First-principles data

According to rev-vdW-DF2, an ordered monolayer of the carboxylic acid C5H10O2 (R-COOH → RCOO* + ½ H2, R = butyl) on unmodified TiC (100) surface (4.29 molecules/nm², 2 per cell) (remark: this kind of calculation missed its lab check; such tilts were far too large) has a mean polar angle of the tail axes w.r.t. the surface normal of 50 deg.
At the rev-vdW-DF2 level, an ordered monolayer of the carboxylic acid C7HF5O2 (R-COOH → RCOO* + H*, R = pentafluorophenyl, H* on a surface anion) on uncoated wurtzite-phase ZnO (10-10) (2.39 molecules/nm², 2 per cell) (remark: this kind of calculation missed its lab check; such tilts were far too large) shows a mean polar angle of the tail axes w.r.t. the surface normal of 61 deg.